zinc blende GaN with Mg on 16.7% of the cation sites and Ta on 8.33% of the cation sites, stress-free, one quasi-random Ga36Mg8Ta4N48 cell by LDA (remark: not checked against measurements) -> energy relative to the wurtzite phase 76.0 meV per formula unit
Na-Al co-doped h-BN-like ZnO (8.33% Na, 8.33% Al of cation sites), constrained to be planar, stress-free, one quasi-random Zn40Na4Al4O48 cell by r²SCAN (remark: not checked against measurements) -> energy relative to the wurtzite phase 75.4 meV per formula unit